At the DFT (r2SCAN) level, ZrTaO4 (P21/c) shows a mean atoms-in-molecules (AIM) basin volume for Zr of 10.7 Å3, a mean atoms-in-molecules (AIM) basin volume for Ta of 9.9 Å3 and a mean atoms-in-molecules (AIM) basin volume for O of 13.4 Å3.
At the r²SCAN+U level, Ba2NpI8 (C2/m) shows a mean atoms-in-molecules (AIM) basin volume for Ba of 31.0 Å3, a mean atoms-in-molecules (AIM) basin volume for Np of 21.4 Å3 and a mean atoms-in-molecules (AIM) basin volume for I of 53.7 Å3.
According to DFT (r2SCAN), Sc₂ZrPd₃ (P4/mmm) has a mean atoms-in-molecules (AIM) basin volume for Sc of 10.7 Å3, a mean atoms-in-molecules (AIM) basin volume for Zr of 15.4 Å3 and a mean atoms-in-molecules (AIM) basin volume for Pd of 23.9 Å3.
At the r²SCAN+rVV10 level, Tb(HSeO3)(SeO3)·2H2O (P212121) shows a mean atoms-in-molecules (AIM) basin volume for Tb of 13.2 Å3, a mean atoms-in-molecules (AIM) basin volume for H of 1.7 Å3, a mean atoms-in-molecules (AIM) basin volume for Se of 16.3 Å3 and a mean atoms-in-molecules (AIM) basin volume for O of 15.7 Å3.
At the DFT (r2SCAN) level, Pd₄Cu₄Au₃ (Immm) shows a mean atoms-in-molecules (AIM) basin volume for Pd of 15.4 Å3, a mean atoms-in-molecules (AIM) basin volume for Cu of 11.3 Å3 and a mean atoms-in-molecules (AIM) basin volume for Au of 17.4 Å3.
At the DFT (r2SCAN) level, Y4C2F (Imma) shows a mean atoms-in-molecules (AIM) basin volume for Y of 17.7 Å3, a mean atoms-in-molecules (AIM) basin volume for C of 20.4 Å3 and a mean atoms-in-molecules (AIM) basin volume for F of 14.1 Å3.
At the DFT (r2SCAN) level, CrNi6Al (P4/mmm) shows a mean atoms-in-molecules (AIM) basin volume for Cr of 9.6 Å3, a mean atoms-in-molecules (AIM) basin volume for Ni of 12.1 Å3 and a mean atoms-in-molecules (AIM) basin volume for Al of 5.1 Å3.
According to r²SCAN+rVV10, Ba₂In₅As₅ (Pnma) has a mean atoms-in-molecules (AIM) basin volume for Ba of 28.3 Å3, a mean atoms-in-molecules (AIM) basin volume for In of 23.9 Å3 and a mean atoms-in-molecules (AIM) basin volume for As of 32.7 Å3.
According to r²SCAN+rVV10, Li₂PbSnBr₆ (R3) has a mean atoms-in-molecules (AIM) basin volume for Li of 3.9 Å3, a mean atoms-in-molecules (AIM) basin volume for Pb of 26.7 Å3, a mean atoms-in-molecules (AIM) basin volume for Sn of 25.3 Å3 and a mean atoms-in-molecules (AIM) basin volume for Br of 37.5 Å3.
At the DFT (r2SCAN) level, Sr₂Rh₂Si (C2/c) shows a mean atoms-in-molecules (AIM) basin volume for Sr of 19.7 Å3, a mean atoms-in-molecules (AIM) basin volume for Rh of 27.4 Å3 and a mean atoms-in-molecules (AIM) basin volume for Si of 18.9 Å3.
According to r²SCAN+U, CoSb2O4 (P42/m) has a mean atoms-in-molecules (AIM) basin volume for Co of 9.0 Å3, a mean atoms-in-molecules (AIM) basin volume for Sb of 22.6 Å3 and a mean atoms-in-molecules (AIM) basin volume for O of 13.7 Å3.
According to DFT (r2SCAN), Ti3Nb2Ge4 (Pnma) has a mean atoms-in-molecules (AIM) basin volume for Ti of 10.5 Å3, a mean atoms-in-molecules (AIM) basin volume for Nb of 16.3 Å3 and a mean atoms-in-molecules (AIM) basin volume for Ge of 20.0 Å3.
At the DFT (r2SCAN) level, KBiTiO₄ (P2₁/c) shows a mean atoms-in-molecules (AIM) basin volume for K of 18.6 Å3, a mean atoms-in-molecules (AIM) basin volume for Bi of 18.5 Å3, a mean atoms-in-molecules (AIM) basin volume for Ti of 7.3 Å3 and a mean atoms-in-molecules (AIM) basin volume for O of 14.3 Å3.
According to DFT (r2SCAN), HfRh₈Sb₂ (Immm) has a mean atoms-in-molecules (AIM) basin volume for Hf of 11.7 Å3, a mean atoms-in-molecules (AIM) basin volume for Rh of 16.4 Å3 and a mean atoms-in-molecules (AIM) basin volume for Sb of 16.5 Å3.
At the r²SCAN+rVV10 level, Ba₂Cu₂ThSe₅ (C2/m) shows a mean atoms-in-molecules (AIM) basin volume for Ba of 26.7 Å3, a mean atoms-in-molecules (AIM) basin volume for Cu of 14.7 Å3, a mean atoms-in-molecules (AIM) basin volume for Th of 21.4 Å3 and a mean atoms-in-molecules (AIM) basin volume for Se of 31.7 Å3.
At the r²SCAN+rVV10 level, C6H4O2NCl (P-1) shows a mean atoms-in-molecules (AIM) basin volume for C of 8.8 Å3, a mean atoms-in-molecules (AIM) basin volume for H of 4.6 Å3, a mean atoms-in-molecules (AIM) basin volume for O of 16.6 Å3, a mean atoms-in-molecules (AIM) basin volume for N of 15.0 Å3 and a mean atoms-in-molecules (AIM) basin volume for Cl of 29.3 Å3.